Computed values

Compound & Symmetry & Functional & Theoretical direct QP gap (G₀W₀+SOC) [eV] & Theoretical G₀W₀+SOC gap difference E$_{g}$(direct) − E$_{g}$(fundamental) [eV] \\
\hline
trigonal Mg$_{4}$Nb$_{2}$O$_{9}$ & P$\bar{3}$c1, no. 165 & G0W0 from r2SCAN (with r2SCAN's spin-orbit coupling added) & 6.06 & 0.00 \\
trigonal ordered WTe$_{0.5}$Se$_{1.5}$ & P$\bar{3}$m1, no. 164 & G0W0 from r2SCAN (with r2SCAN's spin-orbit coupling added) & 0.82 & 0.11 \\
orthorhombic ordered Cs$_{0.5}$Rb$_{0.5}$SnI$_{3}$ & Pmc2$_{1}$, no. 26 & G0W0 from r2SCAN (with r2SCAN's spin-orbit coupling added) & 1.58 & 0.00 \\
Hg2GeTe4 & I-4 & G0W0 from r2SCAN (with r2SCAN's spin-orbit coupling added) & 0.60 & 0.00 \\